First-principles data

cadmium thiogallate (space group Fd-3m) | optB88-vdW | formation energy per atom -0.76 eV atom⁻¹
PdFe2 (space group P-3m1) | PET-OMat-S (machine-learned potential) | formation energy per atom 0.07 eV atom⁻¹
MgSnP2 (space group Ima2) | PET-OMat-S (machine-learned potential) | formation energy per atom -0.01 eV atom⁻¹
HfRuN2 (space group P-3m1) | SevenNet-0 (machine-learned potential) | formation energy per atom -0.55 eV atom⁻¹
La2RuAlO6 (space group Fm-3m) | WC (remark: doubtful: it includes the strain energy of another functional's geometry) | formation energy per atom -2.80 eV atom⁻¹
Ge2BiSbTe5 (space group R3m) | DFT (LDA) | formation energy per atom -0.13 eV atom⁻¹
GaAl2As2Sb (space group Imm2) | PBE+D3(BJ) | formation energy per atom -0.26 eV atom⁻¹
corundum-type indium oxide (space group R-3c) | RPBE+D3 | formation energy per atom -1.51 eV atom⁻¹; vs experimental value: formation enthalpy = -925.92 kJ/mol (α, 298 K)